Calculated properties

crystal & symmetry & case & functional & remark & substitution energy E_sub [eV] \\
\hline
AgInSeTe & R3m, No. 160 & substitutional I impurity at the Te site (I_Te), 1-in-7 replacement & PET-OMat-S (machine-learned potential) & - & -0.47 \\
CaS2O6 & - & Na substituting for Ca in a sheet, 1 in 4 & DFT-r2SCAN & - & 5.46 \\
BeTe (beryllium telluride) & F-43m, No. 216 & substitutional Ge impurity at the Te site (Ge_Te), 1-in-27 replacement & DFT (LDA) & doubtful: it includes the strain energy of another functional's geometry & 3.24 \\
NiB (nickel monoboride) & C2/c, No. 15 & substitutional Cl impurity at the B site (Cl_B), 1-in-16 replacement & r2SCAN+SOC & doubtful: it includes the strain energy of another functional's geometry & 4.81 \\
NbNiTe5 & P21/m, No. 11 & substitutional Zn impurity at the Ni site (Zn_Ni), 1-in-4 replacement & SevenNet-0 (machine-learned potential) & doubtful: it includes the strain energy of another functional's geometry & 0.21 \\
Ba6Pt2PdAu & R3, No. 146 & substitutional Cu impurity at the Pt site (Cu_Pt) (site 1 of 2), 1-in-6 replacement & optPBE-vdW & doubtful: it includes the strain energy of another functional's geometry & 1.77 \\
Cd2HgS3 & P1, No. 1 & substitutional Bi impurity at the Cd site (Bi_Cd) (site 2 of 3), 1-in-12 replacement & SCAN+rVV10 & doubtful: it includes the strain energy of another functional's geometry & 2.45 \\
Hf2ZrC2N & P3m1, No. 156 & substitutional Mo impurity at the Hf site (Mo_Hf) (next to 3 C and 3 N), 1-in-8 replacement & DFT (LDA) & doubtful: it includes the strain energy of another functional's geometry & 2.85 \\
orthorhombic Ba2SiO4 & Pnma & Sb substituting for Si, 1 in 4 & DFT-HSE06 & doubtful: it includes the strain energy of another functional's geometry & 7.12 \\
AgBiSnS4 & Imma, No. 74 & substitutional Ga impurity at the Sn site (Ga_Sn), 1-in-4 replacement & SCAN+rVV10 & doubtful: it includes the strain energy of another functional's geometry & 0.23 \\
CsCl-type RhIn & Pm-3m & Si substituting for Rh, 1 in 16 & PET-OMAD-S (machine-learned potential) & - & 2.34 \\
Ni & Fm-3m & Ga substituting for Ni, 1 in 27 & DFT-r2SCAN & - & -0.82 \\